Computed values

| formula | case | functional | remark | result |
|---|---|---|---|---|
| unsupported 8-cation-layer ZrO₂ (001) slab cleaved from the tetragonal P42/nmc phase | indices based on a 3.6 × 3.6 × 5.2 Å unit cell, F substituted for 2 O per 26 Å² on each face, 2 F per O removed | HSE06 on r2SCAN+rVV10 geometries | not checked against measurements; the film left that phase as it relaxed, and what it became depends on the search; the k-mesh can miss a band edge | IP (average of both sides) 9.43 eV; mean of the top- and bottom-surface EAs 3.80 eV; theoretical bandgap energy (counting any surface states) 5.6 eV |
| freestanding HfO₂ membrane with (001) faces and 4 cation layers, derived from the polar oIII polymorph (Pca2_1) | bulk P along [001], H₂O surface density of 2 per 26 Å² on each of the two faces | r2SCAN+rVV10 | the same calculation in HSE06 missed its lab check; it may have no barrier to the lower form; sensitive to the arrangement of H; only metastable; the k-mesh can miss a band edge | bulk-based ionization potential (IP) of the positive polar face 4.58 eV; depth of the bulk valence band maximum below the vacuum level of the negative polar face 5.30 eV |
| free-standing (100) slab of monoclinic (P21/c) Hf₀.₅Zr₀.₅O₂ with 6 cation layers | Hf and Zr ordered in alternating planes, 2 × (O → NH) per face per 27 Å² surface cell | one-shot HSE06 on r2SCAN+rVV10 orbitals and geometries | not checked against measurements; sensitive to the arrangement of H; the k-mesh can miss a band edge | IP (average of both sides) 6.41 eV; mean of the top- and bottom-surface EAs 1.47 eV; theoretical bandgap energy (counting any surface states) 4.9 eV |